Computed values

Q: What does HSE06 ΔSCF on r2SCAN+rVV10 geometries give for a C atom (bonded to 3 H and C; one of 2 alike) of intact adsorbed iPrOH on aminated m-HfO$_{2}$(001) surface with bridging NH$_{2}$ and bridging OH coverages of 3.8 and 3.8 nm⁻², respectively (coverage = 0.95/nm2) (remark: its lab check passed, but had no case like this; the surface is metastable, as it has a lower form)?
A: The C 1s core ionization energy (relative to the vacuum level of the surface with no adsorbate, calibrated using one experimental peak) is 290.27 eV.